{"formula": "Ba2ZrNbO6", "sg": "P4/mmm", "xc": "DFT-PBEsol", "density [g/cc]": 6.554, "average nearest-neighbor distance [Å]": 2.213, "a [Å]": 5.835, "c-axis lattice parameter [Å]": 4.129, "mean bond length between the Nb site and its 5 nearest neighbours [Å]": 2.029}